First-principles data

crystal  space group  theory  remark  energy of mixing ΔE_mix (reference states: NiMn and CoMn, both in space group Pm-3m) [meV/atom]
Co3NiMn4  Im-3m, No. 229  DFT (r2SCAN)  doubtful  -17.01